First-principles data

crystal, symmetry, case, functional, remark, result
NaRhAs, P213, -, GGA-PBEsol, -, volume 21.9 Å³/atom
Mo₃TiN₄, P2/m, -, r²SCAN, -, heat of formation -0.85 eV per atom
TiFe2In, P4/mmm, -, MACE-MPA-0 (machine-learned potential), -, heat of formation 0.00 eV per atom
SrCd6Zn4, P-6m2, -, MACE-MPA-0 (machine-learned potential), -, incompressibility 42 GPa
ordered Ba₀.₅Ca₀.₅Mn₂As₂, Pm, -, HSE, -, density of states within about 0.2 eV of the Fermi energy 0.196 states/eV per atom; largest on-site spin moment 4.131 Bohr magnetons
Ni₃Pt₃Hf₂, Pmmm, -, rev-vdW-DF2, doubtful: it includes the strain energy of another functional's geometry, heat of formation -0.85 eV per atom
CrAsS₄, -, freestanding sheet, GGA-PBEsol, -, mean nearest-neighbour distance 2.325 angstrom; out-of-plane distance between the outermost atoms 2.731 angstrom; cell length a 6.585 angstrom; length of lattice vector b 11.96 angstrom; ⟨d⟩ from the As site to its 4 NNs 2.396 angstrom
Al₂V₃, P4/mbm, under 10 GPa pressure, r²SCAN, -, volume 13.4 Å³/atom